{"formula": "LuNi2Si2", "sg": "I4/mmm, no. 139", "case": "+2% uniaxial deformation along [100], cell otherwise fixed", "xc": "r2SCAN", "theoretical E_g [eV]": 0.00}
{"formula": "Ti2Se", "sg": "P4/nmm", "case": "on the lattice of Zr2Se", "xc": "vdW-DF3-opt1", "theoretical E_g [eV]": 0.00}
{"formula": "VMoNbS6", "sg": "Cm, no. 8", "case": "biaxial ε_∥ = -2%, (001) plane", "xc": "HSE06+D3(BJ)", "theoretical E_g [eV]": 0.00}
{"formula": "ordered Ge0.9Si0.1", "sg": "I-4, no. 82", "xc": "LDA", "theoretical E_g [eV]": 0.42}
{"formula": "LiIn2AsS2", "sg": "I-4m2", "xc": "HSE06", "theoretical E_g [eV]": 1.59}
{"formula": "Na6Ga2As3P", "sg": "Cm, no. 8", "case": "in the Na6Al2As3P lattice", "xc": "DSH", "theoretical E_g [eV]": 1.82}
{"formula": "Cs2SCl4IBr", "sg": "I4mm, no. 107", "xc": "AM05", "theoretical E_g [eV]": 1.72}
{"formula": "CaNi3Al2", "sg": "P6/mmm", "case": "at 4 GPa", "xc": "LDA", "theoretical E_g [eV]": 0.00}